Crystal, Space group, Method, Result
orthorhombic AlIn₂Au₈, Immm, DFT (r2SCAN), mean Bader charge on gold atoms -0.49 e; mean Bader charge on indium atoms 0.92 e; mean Bader charge on aluminum atoms 2.07 e
tetragonal Nb₃B₂, P4/mbm, DFT (r2SCAN), reflectance at 450 nm 53 %; reflectance at 550 nm 54 %; reflectance at 633 nm 55 %; reflectance at 650 nm 55 %
monoclinic ThCu₂Ca₂S₅, C2/m, r2SCAN shifted to the HSE06 gap, long-wavelength index of refraction 2.54; high-frequency dielectric constant ε∞ 6.44; n at 589 nm 2.78; zero-frequency electronic birefringence Δn(0) 0.124; optical birefringence at 589 nm 0.162; photon energy hν at the 1 per micron onset of direct absorption 1.92 eV
tetragonal Pd₃La₂Ge₄Si, P4̄m2, DFT (r2SCAN), orbital-resolved DOS at EF for La 5d (eV⁻¹ per La atom) 0.46; orbital-resolved DOS at EF for La 4f (eV⁻¹ per La atom) 0.092; orbital-resolved DOS at EF for Pd 4d (eV⁻¹ per Pd atom) 0.22; orbital-resolved DOS at EF for Ge 4s (eV⁻¹ per Ge atom) 0.053; orbital-resolved DOS at EF for Ge 4p (eV⁻¹ per Ge atom) 0.34; orbital-resolved DOS at EF for Si 3p (eV⁻¹ per Si atom) 0.16
tetragonal Ru₂LaSiP, I4mm, DFT (r2SCAN), bulk modulus B 127 GPa
rhombohedral MoVCr₂O₆, R3, r2SCAN+U, 3d orbital population per Cr atom (occupied states) 4.1; centre of gravity of the occupied Cr 3d states with respect to the top of the valence band -3.23 eV; 3d orbital population per V atom (occupied states) 3.1; centre of gravity of the occupied V 3d states with respect to the top of the valence band -2.32 eV; 4d orbital population per Mo atom (occupied states) 4.1; centre of gravity of the occupied Mo 4d states with respect to the top of the valence band -3.26 eV
tetragonal InPt₆Ni, P4/mmm, DFT (r2SCAN), E_f -0.24 eV atom⁻¹
orthorhombic InAg₃, Pmmn, DFT (r2SCAN), orbital-resolved DOS at EF for Ag 4d (eV⁻¹ per Ag atom) 0.054; orbital-resolved DOS at EF for In 5s (eV⁻¹ per In atom) 0.12; orbital-resolved DOS at EF for In 5p (eV⁻¹ per In atom) 0.57